Computed values

BiSbSeTe₂, two-dimensional crystal | SCAN (remark: doubtful) | electron affinity 4.96 eV
3R-MoSe₂, two-dimensional crystal, 1L nanosheet | PBE+D3(BJ) | cleavage energy 0.56 J/m2
MgCd₂Zn₃O₆ (space group C2, #5) | DFT-PBE | energy of formation -1.45 eV/atom
Si₃Se₂O₄ (space group C2, #5), point defect Sb_Si (4-fold site), site fraction 1/9 | DFT-PBE | substitution energy 2.75 eV